{"compound": "HfO2", "space_group": "Pca21", "system": "vacancy of Hf, charge -1, spin 1/2, about C1 symmetry, nucleus: Hf with 7 O at 2.06 to 2.39 Å, 3.23 Å from the atom with the most spin", "method": "DD-PBE0 on HSE06 geometries", "remark": "the state is in doubt; the electron may be partly the host's own; the isotropic part lacks core polarization", "¹⁷⁷Hf Fermi contact hyperfine interaction [MHz]": -4.99, "b(¹⁷⁷Hf) in A∥ = a + 2b [MHz]": -0.11}